First-principles data

amorphous phase of GeO₂, one NH3 molecule, at one cell's bottleneck, in a ring of 7 Ge and 7 O atoms, centred 1.79 Å from the nearest atom of the undisturbed glass, closest contact H to O 1.69 Å, at the transition state
functional: r²SCAN+rVV10
remark: a learned potential made the glass; a lower path may be missing
7th highest harmonic frequency of the guest (host atoms fixed): 980 1/cm
8th highest harmonic frequency of the guest (host atoms fixed): 860 1/cm
9th highest harmonic frequency of the guest (host atoms fixed): 530 1/cm
10th highest harmonic frequency of the guest (host atoms fixed): 440 1/cm
11th highest harmonic frequency of the guest (host atoms fixed): 200 1/cm